DFT results

With LDA, we obtain for CdMnTi2O6 (space group R3) a theoretical VBM–CBM gap of 1.35 eV.
With PET-OMat-S (machine-learned potential), we obtain for Fe3PdB2 (space group Fmm2) a lowest optical phonon frequency at Γ (imaginary shown as negative) of -163.5 cm^-1.
Calculations on ZrSiGeC (space group R3m) with WC yield a mean atomic volume of 18.5 A^3/atom.
Calculations on HfRhGe (space group P-62m) (ε_[0001] = -1%, uniaxial) with r2SCAN yield a mean atomic volume of 16.2 A^3/atom.
With PET-OMat-S (machine-learned potential), we obtain for FeNi3CuAl3 (space group P4mm) a B_0 of 166 GPa.
Calculations on CaMg2Bi2 (space group P-3m1) (lattice fixed to that of CaMg2Sb2) with PBE yield a polycrystalline shear modulus in the Voigt-Reuss-Hill approximation of 25.23 GPa, a VRH Young's modulus of 63.78 GPa, a single-crystal elastic constant C11 of 80.85 GPa, a single-crystal elastic constant C12 of 33.00 GPa and a single-crystal elastic constant C13 of 27.09 GPa.
With GFN1-xTB (tight binding), we obtain for SiGeC14 (space group Imm2) (+3% biaxial strain in the (001) plane) an E_strain of 28.26 meV atom⁻¹ and an avg. in-plane stress (+ = tension) of 20.45 GPa.
Calculations on NbMoN2 (space group P-3m1) (ε_[0001] = -2%, uniaxial) with PW91 yield a mean density of states in a window of roughly ±0.2 eV centred on E_F of 0.381 states/eV per atom.